CoGe in P6_3/mmc by DFT (LDA) -> density of states N(E) averaged over approximately EF ± 0.2 eV 0.529 states/eV per atom, avg. Fermi velocity vF 5.213 10⁵ m/s, energy relative to the C2/m phase 59.49 meV atom⁻¹
FeCoNi2B2 in Fmm2 by PET-OMat-S (machine-learned potential) -> volume per atom 8.8 Å³/atom
ordered AlP0.75As0.25 in Amm2 by r²SCAN+D4 -> hole eff. mass (directional harmonic avg.) 0.330 m₀, G_Hill 50.04 GPa, VRH-averaged elastic modulus E 126.3 GPa, Poisson's ratio (Voigt–Reuss–Hill average) 0.262, Vickers hardness (empirical model) 7.556 GPa
NaLaHfZrO6 in I-4 by DFT-r2SCAN -> formation enthalpy -3.55 eV atom⁻¹